Calculated properties

amorphous InGaZnO_x (In/Ga/Zn molar ratio 1/4/1), nearest metal to an H on metal at an O vacancy holding one H (charge -1; with two electrons trapped on metals) by HSE06 ΔSCF on r²SCAN geometries (remark: not checked against measurements; a learned potential made the glass; some sites may ionize in a larger cell; some sites include a lasting rearrangement of the glass; most sites are probably less stable than at charge +1) → site-to-site variation (1σ) in the Ga 2p core-level shift across the 19 sites where the atom in question is Ga 0.32 eV, site-to-site variation (1σ) in the Zn 2p core-level shift across the 6 sites where the atom in question is Zn 0.41 eV